First-principles data

formula & space group & system & functional & formation energy [eV] \\
\hline
Ruddlesden-Popper barium orthostannate & - & neutral O vacancy (V$_\text{O}$), O-rich conditions & DFT-HSE06 & 4.6 \\
barium tungsten oxide (Ba$_3$W$_2$O$_9$) & R-3c & neutral W vacancy (V$_\text{W}$), W-rich conditions & DFT-r2SCAN & 12.7 \\
La3Ag4Si4 & Immm & neutral La vacancy, La-rich & DFT-r2SCAN & 4.6 \\
Cu1 Ge1 In1 S4 & I-4 & neutral S vacancy (V$_\text{S}$), S-rich conditions & DFT-r2SCAN & 1.8 \\
Ag1 Cd1 Cu1 S4 Si1 & Pc & neutral Cu vacancy (V$_\text{Cu}$), Cu-rich conditions & DFT-r2SCAN & 0.6 \\
B2 CoAl & Pm-3m & neutral Co vacancy, Co-rich & DFT-r2SCAN & 1.4 \\
silver bismuth selenide (Ag$_3$BiSe$_4$) & C2/m & neutral Ag vacancy (V$_\text{Ag}$), Ag-rich conditions & r²SCAN+rVV10 & 0.6 \\
silver perrhenate & I4$_1$/a & neutral O vacancy (V$_\text{O}$), O-rich conditions & r²SCAN+rVV10 & 4.0 \\
ZnAl10O16 & R3m & neutral O vacancy, O-rich & DFT-r2SCAN & 6.2 \\
W5N6 & P63/mcm & neutral N vacancy, N-rich & DFT-r2SCAN & 3.1 \\
AuBe5-type UNi$_5$ & - & neutral Ni vacancy (V$_\text{Ni}$), Ni-rich conditions & DFT-r2SCAN & 1.3 \\
HgCd2Te3 & Cc & neutral Te vacancy, Te-rich & r²SCAN+rVV10 & 1.9 \\
titanium niobium oxide (TiNb$_3$O$_6$) & R-3 & neutral O vacancy (V$_\text{O}$), O-rich conditions & DFT-HSE06 & 5.7 \\
Ag2 Ga2 Se3 Te1 & C2 & neutral Ga vacancy (V$_\text{Ga}$), Ga-rich conditions & r²SCAN+rVV10 & 3.3 \\
B2 Ba1 Hf1 O6 & R-3c & neutral O vacancy (V$_\text{O}$), O-rich conditions & DFT-r2SCAN & 6.6 \\
B2 Fe1 In1 O6 & R-3 & neutral O vacancy (V$_\text{O}$), O-rich conditions & DFT-r2SCAN & 4.9 \\